First-principles data

Hf3Te2 (I4/mmm), Pb substituting for Hf (13-fold site), 1 in 15 by r2SCAN+D3(BJ) -> density of states within about 0.4 eV of the Fermi energy 0.502 states/eV per atom
trigonal Na2H6PtO6 (No. 147), nanosheet, 2 layers by r2SCAN+D3(BJ) -> E_vac − E_CBM 1.66 eV
Ir2In3 (P-3m1), (0001) surface, 22.0 Å film by HISS (remark: doubtful: it includes the strain energy of another functional's geometry) -> specific surface energy 1.23 J m⁻²
monoclinic Au4Ag5In (No. 12), (1 0 0) facet, 7.2 Å film by SevenNet-l3i5 (machine-learned potential) -> specific surface energy 0.89 J m⁻²
chalcopyrite zinc tin arsenide, Hf_Zn, 1 in 8 by HSE06 -> calculated largest energy gap near the Fermi level 0.741 eV, calculated energy of the lowest unoccupied state relative to the highest occupied state 0.000 eV [observed: undoped ZnSnAs2 (I-42d): band gap 0.67 eV]
chalcopyrite CdSnP2 (I-42d), Br substituting for P, 1 in 16 by HSE06 -> unit cell dimension a 5.950 angstrom, c 11.78 angstrom, ⟨d⟩ from the doped site to its 4 NNs 2.940 angstrom, per-atom volume change ΔV/V_0 2.231 %
tetragonal PrCu9Cd2 (No. 127), (1 0 0) facet, 8.3 Å film by vdW-DF2 -> E_vac − E_F 4.75 eV
TaSn3S8 (C2/m) by r2SCAN+D3(BJ) -> unit cell dimension a 13.36 angstrom, lattice constant b 3.579 angstrom, c 12.85 angstrom, density ρ 4.875 g cm⁻³, average nearest-neighbor distance ⟨d_NN⟩ 2.515 angstrom, conventional unit cell angle β 118.4 deg
scheelite-type YVO4 (I41/a), H substituting for O, 12.5% H by B3LYP -> calculated largest energy gap near the Fermi level 2.875 eV, calculated energy of the lowest unoccupied state relative to the highest occupied state 2.875 eV, net spin magnetization integrated over the cell 1 μB, maximum local spin moment 0.690 μB [observed: undoped YVO4 (I41/amd): band gap 3.7 eV (host lattice of activated phosphor)]
orthorhombic Hf3Co3Ga (No. 63), Sn_Ga, 1 in 6 by PBEsol -> ΔE_sub 0.70 eV
cubic K4BaU3O12 (No. 229), Nb_U, 1 in 6 by PBEsol -> unit cell dimension a 8.727 angstrom, ⟨d⟩ from the doped site to its 2 NNs 1.905 angstrom, per-atom volume change ΔV/V_0 -1.960 %
cubic RbKNaSb (No. 216) by WC -> compression modulus 16 GPa